compound, case, theory, remark, ¹¹⁵In NMR quadrupolar coupling parameter C_Q [MHz]
low-density a-InGaZnO4 model with ρ = 5.53 g·cm⁻³, "In atom (bonded to 6 O at 2.08 to 2.37 Å), defect-free, melt-quenched sample 7", r2SCAN with semicore states, "such values missed their lab check, which had only other elements; a learned potential made the glass", -305